Calculated properties

compound, space group, theory, result
YScHf, "Cmcm, no. 63", r²SCAN, states at Fermi level with spin-orbit coupling 1.26 per eV per atom; cohesive energy with spin-orbit coupling 4.60 eV/atom
BeCN2, I-42d, r²SCAN, shear modulus 55.3 GPa; Young's modulus 143 GPa; Poisson ratio 0.29; density 2.16 g/cm³; hydrostatic bulk modulus 89.1 GPa; universal anisotropy index 1.3
Sc12C5S, "C2/m, no. 12", r²SCAN, states at the Fermi level 0.42 per eV per atom
Bi6ZnO4(AsO4)4, "P1, no. 1", r²SCAN, "electrons per atom (filled shells, As 4s) 0.5; band centre from the valence band top (filled shells, As 4s) -8.45 eV; electrons per atom (filled shells, As 4p) 1.2; band centre from the valence band top (filled shells, As 4p) -4.75 eV; electrons per atom (filled shells, O 2p) 5.0; band centre from the valence band top (filled shells, O 2p) -2.50 eV"
Na3Nd2ErTe6, "C2/m, no. 12", r2SCAN+rVV10, distance to the next valence band 0.00 eV
SrCo2(PO4)2, "P-1, no. 2", r2SCAN+U, elastic constant (C45) -3.8 GPa; elastic constant (C46) 0.3 GPa; elastic constant (C56) -10.7 GPa
LiBa2AlO4, "P21/m, no. 11", r²SCAN, electron density of states mass 1.2 m_e; effective density of conduction states at 300 K 3.1e+19 per cm³; distance to the next conduction band 0.47 eV; hole mass 5.3 m_e; hole density of states mass 6.3 m_e; effective density of valence states at 300 K 3.9e+20 per cm³
IrAu2Zn3, Cmmm, r²SCAN, colour CIELAB (L*) 81; colour CIELAB (a*) 1; colour CIELAB (b*) 9; colour CIELAB (C*) 9
Sr3Fe2RhO9, "P-3m1, no. 164", r2SCAN+U, distance to the next valence band of its spin 0.00 eV
CrPdAl2, "P4/mmm, no. 123", r²SCAN, wavelength (dip in reflectance) 530 nm; reflectance (dip in reflectance) 45 %
Y3Ir8In, "R3m, no. 160", r²SCAN, nearest neighbours (Ir–Ir) 2.65 Å; nearest neighbours (Y–Ir) 3.05 Å; nearest neighbours (Ir–In) 3.07 Å
Ta2GaAl, Cmcm, r²SCAN, states at the Fermi level 0.43 per eV per atom
BaCaLa2Ir, P4/mmm, r²SCAN, states at Fermi level with spin-orbit coupling 0.75 per eV per atom
NiCr(PO4)2, P21/m, r2SCAN+U, nearest neighbours (P–O) 1.49 Å; nearest neighbours (Cr–O) 1.83 Å; nearest neighbours (Ni–O) 1.95 Å
Y8GeAs3Te4, "R-3m, no. 166", r2SCAN+rVV10, field gradient Vzz (Ge) 0.85 ×10²¹ V/m²; field gradient's asymmetry (Ge) 0.00; quadrupole coupling size (Ge) 4.03 MHz; highest NQR line (Ge) 0.671 MHz; field gradient Vzz (As) 0.88 ×10²¹ V/m²; field gradient's asymmetry (As) 0.97
thortveitite-type Zn2P2O7, -, r²SCAN, mean Bader basin volume (Zn) 9.3 Å³; mean Bader basin volume (P) 2.7 Å³; mean Bader basin volume (O) 13.5 Å³